{"formula": "monoclinic Ba3 Ni2 P4", "sg": "C2/m, no. 12", "xc": "r²SCAN", "mean net atomic charge of Ba from Bader analysis [e]": 1.27, "mean net atomic charge of Ni from Bader analysis [e]": 0.02, "mean net atomic charge of P from Bader analysis [e]": -0.96}
{"formula": "Pu2RuPb", "sg": "P4/mmm", "xc": "r²SCAN", "Bader volume averaged over Pu sites [Å^3]": 21.9, "Bader volume averaged over Ru sites [Å^3]": 21.5, "Bader volume averaged over Pb sites [Å^3]": 30.9}